Calculated properties

Crystal; Space group; Case; Method; Result; measured
Zr3Fe2Au; P4/mmm; -; HSE; calculated band gap 0.00 eV; -
RuCa2LiO6; I4/m; uniaxially strained by +0.8% along [110]; GGA-PBEsol; volume 10.9 Å³ per atom; -
montroydite (HgO); -; -; r2SCAN-L; calculated band gap 1.13 eV; band gap 2.19 eV (photoconductivity)
Cd2BaP2; P-3m1; -3% equibiaxial strain in (11-20); r²SCAN; volume 24.7 Å³ per atom; -